Computed values

With ωB97X-D3(BJ), we obtain for an intermediate formed when NbBr₅ undergoes gas-phase ligand exchange with AlI₃ to yield NbBr₄I and AlBrI₂ (singlet state, after bond formation but before bond cleavage) an entropy relative to the separated reactants at 298 K and 1 bar of -177.6 J/(mol K) and a Hirshfeld charge of the first reactant fragment of 0.12 e.
With ωB97X-D3(BJ), we obtain for the product complex of the gas-phase ligand exchange MoO2F2 + AlH3 → MoH(O)2F + AlH2F (singlet) an entropy relative to the separated reactants at 298 K and 1 bar of -142.2 J/(mol K), a bond length d_Mo–Al of the additional bond between the two reacting species of 2.80 Å, a MBO of the extra Mo–Al bond between the two reactants of 0.22, a bond length d_Mo–H of the additional bond between the two reacting species of 1.75 Å, a MBO of the extra Mo–H bond between the two reactants of 0.73 and a bond length d_O–Al of the additional bond between the two reacting species of 1.76 Å.
Calculations on the product complex of the gas-phase reaction HfCp2Cl2 + HOSiH2OSiH2OH → Hf(OSiH2OSiH2OH)CpCl2 + CpH (singlet; second reactant: a molecular model of a pair of neighbouring silanols; surface modeled: silica) with ωB97X-D3(BJ) yield an entropy relative to the separated reactants at 298 K and 1 bar of -196.5 J/(mol K), a bond length d_Hf–O of the additional bond between the two reacting species of 2.35 Å, a MBO of the extra Hf–O bond between the two reactants of 0.32 and a Hirshfeld charge of the first reactant fragment of 0.12 e.
Calculations on the reactant complex (RC) for the abstraction Al(CH₃)₃(g) + Cl(g) → Al(CH₂)(CH₃)₂(g) + HCl(g) (S = 1/2) with ωB97X-D3(BJ) yield an entropy relative to the separated reactants at 298 K and 1 bar of -99.0 J/(mol K), a bond length d_Al–Cl of the additional bond between the two reacting species of 2.13 Å, a MBO of the extra Al–Cl bond between the two reactants of 1.09, a Hirshfeld charge of the first reactant fragment of 0.27 e and a N_α − N_β on the first reactant fragment of 0.97.